First-principles data

Bi2O14Sr3V3 (#2) by r2SCAN meta-GGA => density of states at the Fermi level with spin-orbit coupling 0.21 per eV per atom
Sc3ZrIn4 (Pmma) by r2SCAN meta-GGA => shortest Sc–In distance 3.11 Å, shortest Zr–In distance 3.14 Å
CsIn7S9 (#59) by r²SCAN+rVV10 => conduction-band effective mass 0.35 m0
BaAg2PdF6 (C2/m) by HSE06 hybrid DFT => calculated lowest direct bandgap 3.58 eV, calculated band gap with SOC 3.26 eV
BaClO4Re (#31) by r2SCAN meta-GGA => absolute value of the nuclear quadrupole coupling constant of rhenium 736 MHz, max. NQR freq. (Re) 218 MHz, Vzz(Cl) -0.66 ×10²¹ V/m², EFG asymmetry parameter η at the Cl site 0.46, absolute value of the nuclear quadrupole coupling constant of chlorine 1.31 MHz, max. NQR freq. (Cl) 0.680 MHz
C3Ta2V2 (#12) by r2SCAN meta-GGA => C44 155 GPa, C55 88.5 GPa, C66 229 GPa, C15 39.5 GPa, C25 -21.2 GPa, C35 3.3 GPa
EuSb2O4Cl (P4/mmm) by r2SCAN meta-GGA => Vzz(Sb) -17.5 ×10²¹ V/m², EFG asymmetry parameter η at the Sb site 0.00, absolute value of the nuclear quadrupole coupling constant of antimony 229 MHz, max. NQR freq. (Sb) 68.8 MHz, Vzz(O) 7.77 ×10²¹ V/m², EFG asymmetry parameter η at the O site 0.84
O7Rb2Se3 (#2) by HSE06 hybrid DFT => calculated Eg 5.2 eV